{"compound": "Au3SnSb2", "space_group": "I4/mmm", "method": "r2SCAN", "Bader partial charge averaged over Au sites [e]": -0.62, "Bader partial charge averaged over Sn sites [e]": 0.82, "Bader partial charge averaged over Sb sites [e]": 0.52}